## surface reaction O2(ad) → 2 O(ad) on Ir(211) with coadsorbed cyclopentadienyl at 1.6 nm⁻², 1.82 nm² cell
r2SCAN+rVV10//rev-vdW-DF2 results
remark: the same calculation in rev-vdW-DF2 missed its lab check on clean surfaces' barriers; any barrier to entering the layer is left out
apparent activation energy relative to the gas-phase reactant: -2.54 eV

## reaction AlH3(N(CH3)3)* → AlH3* + N(CH3)3* on Rh(111) precovered with 1.9 acac per nm², 1.57 nm² cell, acac: acetylacetonate
optB88-vdW//rev-vdW-DF2 results
remark: the same calculation in rev-vdW-DF2 missed its lab check on clean surfaces' barriers; the barrier may be too high, as the path starts above the reactants' lowest state; only an estimate, as no saddle converged
apparent activation energy relative to the gas-phase reactant: -1.34 eV

## reaction Ru(CH2CHCH2)2(cod)* → Ru(CH2CHCH2)2* + cod* on Ru(0001) precovered with 7.5 O per nm², 1.59 nm² cell, cod: 1,5-cyclooctadiene
RPBE//rev-vdW-DF2 results
apparent activation energy relative to the gas-phase reactant: 2.21 eV

## reaction Ni(EtCp)2* → Ni(EtCp)* + (EtCp)* on Ni/Si-terminated NiSi(111) precovered with 5.2 Cl per nm², 1.54 nm² cell
optB88-vdW//rev-vdW-DF2 results
remark: the same calculation in rev-vdW-DF2 missed its lab check on clean surfaces' barriers; the layer rearranges into a higher form than its reference, and a lower one may exist; the search may have missed a lower arrangement of the layer; a lower path may have been missed; any barrier to entering the layer is left out; DFT didn't follow the whole path; the saddle is mainly another motion than the bond's breaking
apparent activation energy relative to the gas-phase reactant: -0.44 eV